Simulation summary

r²SCAN+rVV10 with HSE06 band edges predicts that MgBe2N2(0001) on a MgO(100) substrate, fit 2 has a valence offset (film less substrate) of 2.01 eV and a conduction offset (film less substrate) of 0.744 eV. an optimally tuned hybrid (PBE-based) predicts that cubic CsAlO2 [#227] has a tuned share of exact exchange at short range of 32.4 % and a spread of the Wannier function that it's tuned on of 2.12 Å². r²SCAN+rVV10 gives tetragonal MoO2(101) on InBO3(10-11), fit 2 a shortest distance across of 2.02 Å and an interface dipole of -0.292 eV. r²SCAN+rVV10 predicts that GaGeTe(0001) on cubic GeTe(111) has a shortest distance across of 3.38 Å and an interface dipole of -0.131 eV. r²SCAN+rVV10 predicts that ScPt(110) on Ga2Se3(010) has a shortest distance across of 2.42 Å and an interface dipole of -0.522 eV. r²SCAN+rVV10 with HSE06 band edges gives a film of ZrN(100) on TeO2(101) (remark: this method failed a lab check: a barrier's change between two metals on one substrate) an electron barrier of 1.60 eV and a hole barrier of 2.52 eV. r²SCAN+rVV10 with HSE06 band edges predicts that a film of Sc2C(0001) on BaAl2O4(0001) (remark: this method failed a lab check: a barrier's change between two metals on one substrate) has an electron barrier of 0.705 eV and a hole barrier of 4.93 eV. r²SCAN+rVV10 with HSE06 band edges gives CaF2(111) on a Ca2AsI(0001) substrate a valence offset (film less substrate) of -4.58 eV and a conduction offset (film less substrate) of 2.80 eV.